At the PET-MAD-S 1.6+D3(BJ) (machine-learned potential) level, Li$_2$BaSrSb$_2$ (P-3m1, #164) shows a formation energy of -1.17 eV per atom.
At the PET-OMat-S (machine-learned potential) level, CoAl$_2$Si$_2$ (C2/m, #12) shows a formation energy of -0.27 eV per atom.
According to rVV10, Ti$_2$CoNi$_3$Al$_{10}$ (Amm2, #38) (remark: doubtful: it includes the strain energy of another functional's geometry) has a formation energy of -0.53 eV per atom.
At the DFT-HSE06 level, MoCo2 (Cmcm) (remark: doubtful: it includes the strain energy of another functional's geometry) shows a formation energy of 0.63 eV per atom.
At the BEEF-vdW level, La2WMoC3 (Cm) (remark: doubtful: it includes the strain energy of another functional's geometry) shows a formation energy of -0.23 eV per atom.
According to r2SCAN+rVV10, AuAsTe (C2/m, #12) (remark: doubtful: it includes the strain energy of another functional's geometry) has a formation energy of 0.03 eV per atom.
At the DFT (LDA) level, AgBi$_2$F$_8$ (C2/m, #12) (remark: doubtful: it includes the strain energy of another functional's geometry) shows a formation energy of -2.09 eV per atom.
According to DFT-PBEsol, SrBiF5 (C2/c) has a formation energy of -3.07 eV per atom.
According to PET-MAD-S 1.6 (machine-learned potential), LaY$_5$AsP$_5$ (P1, #1) has a formation energy of -1.85 eV per atom.
According to DFT-r2SCAN, Ta$_3$Fe$_7$CoSn (R3m, #160) (remark: doubtful: it includes the strain energy of another functional's geometry) has a formation energy of -0.02 eV per atom.
According to r2SCAN+rVV10, MnIr$_3$ (P6$_3$/mmc, #194) (remark: not the ground state) has a formation energy of -0.18 eV per atom.
As measured, In2Te5 (phase not stated) has a formation enthalpy of -175.3 kJ/mol (298.15 K). According to r2SCAN+D3(BJ), In$_2$Te$_5$ (Cmc2$_1$, #36) has a formation energy of -0.31 eV per atom.